Simulation summary

Calculations on a neutral vacant Zr site (VZr) in C4 Ta3 Zr1 in I4/mmm, no. 139 (vs. pure elements, 32 atoms/cell) with DFT-PBEsol (remark: doubtful) yield a formation energy of 5.57 eV.